GaAlBi2 in Cm by MACE-MPA-0 (machine-learned potential) => average volume per atom 33.0 Å^3/atom
HfSeTe in P-6m2, No. 187 by r2SCAN+rVV10 => N(E) within ~0.2 eV of E_F 0.259 states/eV per atom
CrCuO3 in Cc, No. 9 by r2SCAN => maximum spin magnetic moment on a single atom 2.810 Bohr magnetons
ScYN2 in P3m1, on the lattice of ScInN2 by HSEsol => theoretical E_g^dir 4.012 eV
AlGa3Nb4 in Pmmm, No. 47 by rev-vdW-DF2 => N(E) within ~0.2 eV of E_F 0.533 states/eV per atom
BiSbSeTe2, sheet by r2SCAN => electron effective mass m* 0.11 m_0
GeSi3O8 in P2/m, No. 10 by HSE03 => theoretical bandgap energy 5.65 eV
Ga10Mn2HfSr in Pmmm, No. 47 by r2SCAN => N(E) within ~0.4 eV of E_F 0.557 states/eV per atom
Cs5Cl3Br2 in Cmmm, No. 65 by PBEsol => K_0 17 GPa
Zn2AsF in R3m, at 10 GPa by MACE-MPA-0 (machine-learned potential) => average volume per atom 14.5 Å^3/atom
Cd4Sc in I4/m, No. 87, -1% [001] uniaxial strain by MACE-MPA-0 (machine-learned potential) => average volume per atom 22.0 Å^3/atom
Zn2SSe in Cm by LDA => harmonic average of the effective mass of holes over crystal directions 0.324 m_0